| Compound | Symmetry | Case | Functional | Specific surface energy [J/m²] |
|---|---|---|---|---|
| trigonal VNbSn2B4O6N4 | P312 | (2-1-13) slab | r²SCAN | 1.25 |